Crystal  Space group  System  Theory  Remark  Enthalpy of formation [eV per atom]  experiment
Sn5Te7  P-3m1, no. 164  -  r2SCAN+rVV10  -  -0.2  -
Ti2MoCo  Fm-3m  -  RPA@r2SCAN  -  -0.2  -
Mg6Rh2Pt  P-3m1, no. 164  -  PET-OMAD-S (machine-learned potential)  -  -0.4  -
SnO  Pmn21, no. 31  -  MACE-MPA-0 (machine-learned potential)  doubtful: it includes the strain energy of another functional's geometry  -1.3  SnO (tetragonal, P4/nmm): formation enthalpy = -286 kJ/mol
V4TaIr5  P4/mmm  -  MACE-MPA-0 (machine-learned potential)  -  -0.5  -
Rb2Na2Ag2SbP  Pm  -  LDA  doubtful: it includes the strain energy of another functional's geometry  -0.3  -
SrMg2Ag2  I4/mmm  -  PBEsol  -  -0.2  -
Sc6Bi2SbTe3  C2/m, no. 12  -  N12  doubtful: it includes the strain energy of another functional's geometry  -0.8  -
Nb8Ru3Cu5  P4mm, no. 99  -  MACE-MPA-0 (machine-learned potential)  -  0.0  -
Ga4NAs2Sb  R3m  -  PET-OMat-S (machine-learned potential)  -  0.0  -
MgPt2Al  P4/mmm  -  MS-PBEl  -  -1.0  -
FrRb2NbTe4  I-42m, no. 121  -  SOGGA11  -  -0.8  -
BaSeCl  C2/m, no. 12  -  r2SCAN+rVV10  doubtful: it includes the strain energy of another functional's geometry  -2.3  -
HfSnPt2S8  C2/m, no. 12  C2/m configuration, 33% heteroatomic pairs  LAK  doubtful: it includes the strain energy of another functional's geometry  -0.8  -
ScAgSe2  P-421m, no. 113  -  HSE06  doubtful: it includes the strain energy of another functional's geometry  -1.3  -
ZrPdSi  Pnma, no. 62  -  r2SCAN  -  -1.0  -
V6MnCo  Amm2, no. 38  -  HSE06  doubtful: it includes the strain energy of another functional's geometry  0.1  -
ZnSnSeTe  P3m1, no. 156  -  r2SCAN+rVV10  -  -0.4  -
TiV3C2N2  P-6m2, no. 187  -  RPA@PBEsol  doubtful: it includes the strain energy of another functional's geometry  -0.7  -
LaCoAl4  Cmcm, no. 63  -  SevenNet-l3i5 (machine-learned potential)  -  -0.5  -
In3GaAl2As6  C222  -  LAK  doubtful: it includes the strain energy of another functional's geometry  -0.5  -
NbMo2O8  P-3m1, no. 164  -  r2SCAN+rVV10  -  -2.3  -
ordered PdS0.5Se0.5  P-4m2, no. 115  -  SevenNet-0 (machine-learned potential)  -  -0.4  -
UBi2  Pnma  -  PBEsol  -  0.1  UBi2 (P4/nmm): formation enthalpy = -102.5 kJ/mol (298 K)
SrCoCuZn  R3m, no. 160  -  PET-OMat-S (machine-learned potential)  -  0.0  -
C54H58Ge2  P-1, no. 2  -  rVV10  -  -0.1  -
ZrNbNi2Si4  P4mm  -  BLYP  doubtful: it includes the strain energy of another functional's geometry  -0.4  -
MoPd3Rh5  Imm2, no. 44  -  r2SCAN  -  -0.1  -
Mn5Fe2Co7  P4/mmm, no. 123  -  PET-OMat-S (machine-learned potential)  -  -0.1  -
Sc6CN2  C2/m, no. 12  -  r2SCAN  -  -1.2  -
CuCdHgGaSe4  I-4, no. 82  -  optB88-vdW  doubtful: it includes the strain energy of another functional's geometry  -0.4  -
Sc2HfAs3  I4/mmm, no. 139  -  LAK  doubtful: it includes the strain energy of another functional's geometry  -1.3  -